RhHg2 (P4/mmm): calculated and measured properties

Lattice constant c. Experiment gives 2.998 Å (PtHg2 type). Calculations give 3.033 Å with r2SCAN.